r2SCAN gives intermetallic Na5Sr6Mg7 [P-3m1] a volume per atom of 35.6 A^3/atom.